Simulation summary

Formula & Symmetry & Functional & Result \\
\hline
In2N & P-3m1 & r2SCAN & ρ_calc 7.00 g/cm^3; cohesive energy (E_coh) 2.85 eV per atom; DOS(EF) 0.429 per eV per atom \\
Na2Ni3Cl8 & R-3m & r²SCAN+U & bulk modulus B0 33 GPa \\
Sr3CaH6F2 & F-43m & HSEsol & calculated Eg (direct) 2.97 eV; calculated band gap in the presence of spin-orbit coupling 2.97 eV; ρ_calc 3.15 g/cm^3; energy relative to competing phases 39 meV per atom \\
BiRuF7 & P212121 & r²SCAN+rVV10 & enthalpy of formation -2.28 eV per atom \\